Simulation summary

When amorphous Si0.45Al0.3Y0.25O1.725 is calculated with r2SCAN meta-GGA (remark: a learned potential made the glass), the formation energy is -3.192 eV/atom.
When amorphous Hf0.65Ta0.21Sc0.07Ti0.07O2.07 is calculated with r2SCAN+rVV10 (remark: a learned potential made the glass), the density is 8.564 g/cm³, the Young's modulus is 132 GPa, the mean coordination of the cations is 6.27, the mean bond length is 2.073 Å and the formation energy is -3.54 eV/atom.
When amorphous Ti0.5Mg0.34Zr0.16O1.66 is calculated with r2SCAN with HSE06's shift (remark: a learned potential made the glass), the theoretical Tauc gap is 4.26 eV and the refractive index at 633 nm is 2.166.
When amorphous Hf0.87Ta0.13O2.065 is calculated with r2SCAN meta-GGA (remark: a learned potential made the glass), the static dielectric constant is 18.6.